First-principles data

formula & space group & theory & remark & formation energy [eV per atom] \\
\hline
CuSiBiS & R3m & WC & doubtful: it includes the strain energy of another functional's geometry & -0.04 \\
In4GaAs5 & Imm2 & HSE & doubtful: it includes the strain energy of another functional's geometry & -0.38 \\
Cd$_2$Zn$_2$SeTe$_3$ & R3m & PET-OMAD-S (machine-learned potential) & - & -0.40 \\
K$_2$Ag$_2$SeTe & P$\bar{6}$m2 & MACE-MPA-0 (machine-learned potential) & - & -0.68 \\
CuBi$_3$O$_6$ & P2/m & LAK & doubtful: it includes the strain energy of another functional's geometry & -1.17 \\
SrLaSi$_4$ & I$\bar{4}$m2 & PET-MAD-S 1.6 (machine-learned potential) & - & -0.58 \\
MnHgSe2 & R-3m & RPA@PBEsol & doubtful: it includes the strain energy of another functional's geometry & -0.40 \\
KNaCdS2 & P2/c & GGA-PBEsol & - & -0.85 \\
HfTaNbC$_3$ & P4mm & SOGGA & - & -0.78 \\
Ga$_3$AlN$_3$As & P3m1 & PET-OMat-S (machine-learned potential) & - & -0.33 \\
LuSbS & I4/mmm & GGA-PBEsol & - & -1.29 \\
AgCuZnSnTe$_4$ & I$\bar{4}$ & GGA-PBEsol & - & -0.16 \\
Ca$_2$IrZn$_6$ & P$\bar{3}$m1 & LDA & - & -0.33 \\
Ga$_2$AlPSb$_2$ & P3m1 & GGA-PBEsol & - & -0.14 \\
Rh$_2$Ir & Immm & r2SCAN+rVV10 & doubtful: it includes the strain energy of another functional's geometry & -0.03 \\
CuIn$_2$ & Fm$\bar{3}$m & LDA & - & -0.06 \\